Computed values

one-shot HSE06 on r2SCAN+rVV10 orbitals and geometries gives a free-standing ZrO$_{2}$ slab (parent phase: monoclinic P21/c, orientation: (001), cation layers: 6) (2 × 1 lateral supercell, no passivation, Nb_Zr ×1 and N_O ×1 per 54 Å² cell, dopants in the second cation plane) (remark: the same calculation in r2SCAN+rVV10 missed its lab check) a segregation energy from the film's middle (negative if favorable) of -0.240 eV per Nb.